{"compound": "threefold-coordinated F in 2 nm HfO2 on 1.6 nm SiO2 with a −0.2 V dipole", "method": "r2SCAN (Freysoldt)", "E_binding [eV]": 0.000, "log10 of the gate threshold voltage drift in mV": -0.616, "log10 gate leakage (A/cm^2)": -3.78, "log₁₀ of the random telegraph noise (RTN) in µV": 1.85}